When tetragonal Ti4Co4Ge7 in I4/mmm is calculated with DFT (PBEsol), the average volume per atom is 13.5 Å³/atom.